Simulation summary

- a-SiO2 slab with 4.1 surface OH per nm², reaction O-H* + Ru(tmm)(CO)3 → O-Ru(CO)3(tmm·H)* (Ru(tmm)(CO)3 = tricarbonyl(trimethylenemethane)ruthenium), 10 Pa gas pressure, 1.45 nm² cell: transition-state theory on r²SCAN+rVV10 (remark: this method missed its lab check on sticking probabilities; one patch of a glass that a learned potential made; the product can fall back, so it assumes a further step that takes 1 s; the reference surface relaxed to a lower form; the slab has a lower form) log10 of the net rate per site in s⁻¹ at 150 °C, for this reaction in the absence of competing ones -3.4, log10 of the net rate per site in s⁻¹ at 250 °C, for this reaction in the absence of competing ones -4.6, log10 of the net rate per site in s⁻¹ at 350 °C, for this reaction in the absence of competing ones -6.1, log10 of the net rate per site in s⁻¹ at 450 °C, for this reaction in the absence of competing ones -7.2